First-principles data

C24H40FeN2O4 (P-1) by r2SCAN+rVV10 -> average electron effective mass 34.00 m0
BaLaCuRuO6 (P1) by DFT-HSE06 -> theoretical minimum direct band gap 2.56 eV
ScAuSb2 (P4/nmm) by DFT-r2SCAN -> single-crystal elastic constant C11 115 GPa, single-crystal elastic constant C12 75.7 GPa, single-crystal elastic constant C13 68.0 GPa, single-crystal elastic constant C33 85.0 GPa, single-crystal elastic constant C44 20.0 GPa, single-crystal elastic constant C66 30.5 GPa
K3Co2F7 (C2) by r2SCAN+U -> E_f -2.7 eV atom⁻¹
Bi2NpO6 (Pnnm) by DFT-HSE06 -> theoretical band gap 2.9 eV
GeVI4 (C2/m) by r2SCAN+U+rVV10 -> V magnetic moment 2.70 μ_B
Sr2AlSnS5 (Cmc2_1), recoil-free γ-ray resonance absorption by tin-119 by DFT-r2SCAN -> Sn isomer shift relative to CaSnO3 or SnO2 2.69 mm/s, ΔE_Q(Sn) 0.48 mm/s, electric field gradient V_zz at Sn -5.72 ×10²¹ V/m², asymmetry parameter η of the Sn EFG tensor 0.35
Ca3Pt4Ge4 (Immm) by DFT-r2SCAN -> imaginary part of the dielectric constant due to interband transitions at 3 eV 11, imaginary part of the dielectric constant due to interband transitions at 5 eV 6.4